DFT results

| formula | space group | functional | remark | net magnetization [μB/atom] |
|---|---|---|---|---|
| KGdHfO4 | P-421m | DFT (r2SCAN) | the magnetic order is undecided | 0.00 |